* WMo2Co2 (I4mm, tetragonal), (110)-oriented surface, 4.4 Å film: r²SCAN (remark: doubtful: it includes the strain energy of another functional's geometry) surface energy 2.77 J/m2
* SrAg3Ga (I4mm, tetragonal), (100)-oriented surface, 4.7 Å film: MS-B86bl (remark: doubtful: it includes the strain energy of another functional's geometry) surface energy 0.67 J/m2